Calculated properties

We ran DFT (r2SCAN) on Ba4CoTa3O12 (Im-3m) and found that its density is 8.12 g/cm^3 and its E_coh is 6.61 eV per atom. When monoclinic CaMg9Si10As20 (P2_1, no. 4) is calculated with DFT (r2SCAN), the density is 3.56 g/cm^3, the energy relative to the most stable decomposition products is 26 meV/atom and the E_coh is 3.47 eV per atom.